With rev-vdW-DF2//r2SCAN+rVV10, we obtain for the reaction Hf(NMe2)4 → C8H23HfN4* + H* (by C-H scission, on the surface's metal atoms; Hf(NMe2)4 = tetrakis(dimethylamido)hafnium) at a full inhibitor layer of (dimethylamino)trimethylsilane (bound by SiMe3(NMe2) → SiC3H9* + C2H6N*; 1.1 per nm²), less one molecule per cell, on ruthenium (0001) surface with an ordered (2×2) oxygen adlayer in hcp hollows at 1/4 monolayer coverage (A = 1.76 nm² per cell) (remark: not checked against measurements) an ETS relative to the separated reactants of -1.66 eV, an activation energy Ea referenced to the adsorbed state of 0.71 eV, a transition-state energy difference between the inhibited and uninhibited surfaces (inhibited − uninhibited, each at its best site) of 0.26 eV and an adsorbed-product state energy with respect to the isolated reactants of -2.47 eV.
Calculations on the reaction O-[C3H9Si]* + InCp → O-In* + [C3H9Si]C5H5 (InCp = (cyclopentadienyl)indium) at a full inhibitor layer of (dimethylamino)trimethylsilane (bound by SiMe3(NMe2) + H* → SiC3H9* + C2H7N; 2.5 per nm²), less one molecule per cell, on amorphous HfO2 surface with an OH density of 6.7 nm⁻² (A = 1.19 nm² per cell) with optB88-vdW//r2SCAN+rVV10 (remark: not checked against measurements; one patch of a glass that a learned potential made) yield an ETS relative to the separated reactants of 1.77 eV, an activation energy Ea referenced to the adsorbed state of 2.63 eV, an adsorbed-product state energy with respect to the isolated reactants of 0.75 eV and a net reaction energy with reactants and products at infinite separation of 1.45 eV.
Calculations on the reaction WF6 → WF5* + F* at a full inhibitor layer of (dimethylamino)trimethylsilane (bound by SiMe3(NMe2) + H* → SiC3H9* + C2H7N; 2.7 per nm²) on amorphous Al2O3 surface with an OH density of 7.2 nm⁻² (A = 1.11 nm² per cell) with rev-vdW-DF2//r2SCAN+rVV10 (remark: not checked against measurements; one patch of a glass that a learned potential made; the slab has a lower form) yield an ETS relative to the separated reactants of 1.12 eV, an activation energy Ea referenced to the adsorbed state of 1.34 eV, a transition-state energy difference between the inhibited and uninhibited surfaces (inhibited − uninhibited, each at its best site) of 2.22 eV and an adsorbed-product state energy with respect to the isolated reactants of 0.94 eV.
With rev-vdW-DF2//r2SCAN+rVV10, we obtain for the reaction [C6H5N]H* + Ta(NMe2)5 → [C6H5N]Ta(NMe2)4* + HNMe2 (Ta(NMe2)5 = pentakis(dimethylamido)tantalum) at a full inhibitor layer of aniline (bound by aniline → C6H6N* + ½ H2; 2.7 per nm²) on W(110) (clean surface) (A = 1.48 nm² per cell) (remark: not checked against measurements) an ETS relative to the separated reactants of 1.06 eV, an activation energy Ea referenced to the adsorbed state of 1.95 eV, an adsorbed-product state energy with respect to the isolated reactants of 0.51 eV and a net reaction energy with reactants and products at infinite separation of 0.74 eV.